First-principles data

Compound & Space group & Functional & K0 [GPa] \\
\hline
monoclinic Na2CuAg3Cl6 & C2, monoclinic & PBEsol & 22 \\
tetragonal AlIrZn2 & I-4m2, tetragonal & PET-OMat-S (machine-learned potential) & 149 \\
ZrNbAl & P63/mmc & HSEsol & 145 \\
hexagonal Ti4AgSiN2 & P-6m2, hexagonal & HSE06 & 173 \\
trigonal LuMn2Sb2 & P-3m1, trigonal & r²SCAN & 64 \\
monoclinic Sr4BeCdP2As2 & Pm, monoclinic & PBEsol & 37 \\
rhombohedral Ta2W4Mo & R-3m, rhombohedral & EAM (force field) & 260 \\
triclinic CuHg2As2O8 & P-1, triclinic & PBEsol & 37 \\